DFT results

C₁₀H₁₇NO₃S (space group P1̄) by r²SCAN+rVV10 → occupation n_2p per C atom 3.0, carbon 2p band centre (filled states only, valence band top at zero) -4.06 eV, occupation n_1s per H atom 0.7, hydrogen 1s band centre (filled states only, valence band top at zero) -5.03 eV, occupation n_2p per O atom 4.9, oxygen 2p band centre (filled states only, valence band top at zero) -2.60 eV
CaTeO4 (space group Pbcn) by DFT-r2SCAN → occupation n_5s per Te atom 0.7, tellurium 5s band centre (filled states only, valence band top at zero) -9.21 eV, occupation n_5p per Te atom 1.3, tellurium 5p band centre (filled states only, valence band top at zero) -5.05 eV, occupation n_2p per O atom 5.1, oxygen 2p band centre (filled states only, valence band top at zero) -2.05 eV
LaRhAl (space group Pnma) by DFT-r2SCAN → occupation n_3p per Al atom 2.0, barycentre of the filled part of the Al 3p band referenced to the Fermi energy -2.57 eV
Nb1 O8 Tl1 V2 (space group Pnma) by DFT-r2SCAN → occupation n_3d per V atom 2.9, vanadium 3d band centre (filled states only, valence band top at zero) -2.97 eV, occupation n_2p per O atom 4.8, oxygen 2p band centre (filled states only, valence band top at zero) -2.09 eV
Mg1 Zr8 (space group I4/mmm) by DFT-r2SCAN → occupation n_4d per Zr atom 3.2, barycentre of the filled part of the Zr 4d band referenced to the Fermi energy -1.34 eV
Au2 Pd2 Sn4 Sr3 (space group Immm) by DFT-r2SCAN → occupation n_4d per Pd atom 9.4, barycentre of the filled part of the Pd 4d band referenced to the Fermi energy -3.25 eV, occupation n_5d per Au atom 9.7, barycentre of the filled part of the Au 5d band referenced to the Fermi energy -4.82 eV, occupation n_5s per Sn atom 1.6, barycentre of the filled part of the Sn 5s band referenced to the Fermi energy -7.58 eV
Co4 Sn1 Zr1 (space group F4̄3m) by DFT-r2SCAN → occupation n_5p per Sn atom 3.2, barycentre of the filled part of the Sn 5p band referenced to the Fermi energy -4.12 eV
Th(AsO4)Cl (space group C2/m) by DFT-r2SCAN → occupation n_4p per As atom 1.1, arsenic 4p band centre (filled states only, valence band top at zero) -4.99 eV, occupation n_2p per O atom 4.8, oxygen 2p band centre (filled states only, valence band top at zero) -2.61 eV, occupation n_3p per Cl atom 5.4, chlorine 3p band centre (filled states only, valence band top at zero) -0.97 eV
La12Rh6Sn (space group Im-3) by DFT-r2SCAN → occupation n_5d per La atom 2.1, barycentre of the filled part of the La 5d band referenced to the Fermi energy -1.68 eV, occupation n_4f per La atom 0.2, barycentre of the filled part of the La 4f band referenced to the Fermi energy -1.71 eV, occupation n_4d per Rh atom 8.3, barycentre of the filled part of the Rh 4d band referenced to the Fermi energy -2.51 eV
Co2 La7 Zn2 (space group Cmmm) by DFT-r2SCAN → occupation n_3d per Zn atom 10, barycentre of the filled part of the Zn 3d band referenced to the Fermi energy -7.01 eV
Bi1 Ca1 Mg1 (space group I4/mmm) by r²SCAN+rVV10 → occupation n_6s per Bi atom 1.8, barycentre of the filled part of the Bi 6s band referenced to the Fermi energy -11.20 eV, occupation n_6p per Bi atom 4.9, barycentre of the filled part of the Bi 6p band referenced to the Fermi energy -2.63 eV
Bi1 Ni12 Sn3 (space group P4/mmm) by DFT-r2SCAN → occupation n_3d per Ni atom 8.9, barycentre of the filled part of the Ni 3d band referenced to the Fermi energy -1.85 eV, occupation n_5s per Sn atom 1.5, barycentre of the filled part of the Sn 5s band referenced to the Fermi energy -8.64 eV, occupation n_5p per Sn atom 2.9, barycentre of the filled part of the Sn 5p band referenced to the Fermi energy -4.63 eV
Cd5 Li1 Zr2 (space group I4/mmm) by DFT-r2SCAN → occupation n_4d per Zr atom 3.5, barycentre of the filled part of the Zr 4d band referenced to the Fermi energy -1.41 eV, occupation n_4d per Cd atom 10, barycentre of the filled part of the Cd 4d band referenced to the Fermi energy -9.10 eV
B2 Co2 La2 N3 Y1 (space group I4/mmm) by DFT-r2SCAN → occupation n_5d per La atom 1.7, barycentre of the filled part of the La 5d band referenced to the Fermi energy -3.16 eV, occupation n_4f per La atom 0.2, barycentre of the filled part of the La 4f band referenced to the Fermi energy -2.29 eV, occupation n_4d per Y atom 1.4, barycentre of the filled part of the Y 4d band referenced to the Fermi energy -2.79 eV
Ag2 Cu1 In3 La3 (space group P6̄2m) by DFT-r2SCAN → occupation n_5d per La atom 2.2, barycentre of the filled part of the La 5d band referenced to the Fermi energy -2.04 eV, occupation n_4f per La atom 0.2, barycentre of the filled part of the La 4f band referenced to the Fermi energy -1.50 eV, occupation n_3d per Cu atom 9.7, barycentre of the filled part of the Cu 3d band referenced to the Fermi energy -3.11 eV
Ag1 Sr3 (space group P4/mmm) by DFT-r2SCAN → occupation n_4d per Ag atom 9.9, barycentre of the filled part of the Ag 4d band referenced to the Fermi energy -4.85 eV